Computed values

Calculations on substitutional Ge on the N site (Ge(N)) in hexagonal Hf2N2Se (P63/mmc) (1 in every 16 substituted) with r2SCAN meta-GGA yield a calculated energy separation between the highest filled and lowest empty states of 0.213 eV. Calculations on Ti substituting for Nb (next to 2 As and 4 P) in TaNbAsP (P1) (1 in 12) with rev-vdW-DF2 yield a calculated energy separation between the highest filled and lowest empty states of 0.000 eV. Calculations on Zn substituting for Ga in chalcopyrite CuGaS2 (I-42d) (1 in 8) with HSE06 hybrid DFT yield a calculated energy separation between the highest filled and lowest empty states of 0.000 eV. Calculations on rhombohedral ordered In0.4Al0.6P0.6Sb0.4 (R3m) with r2SCAN meta-GGA yield a calculated energy separation between the highest filled and lowest empty states of 0.048 eV.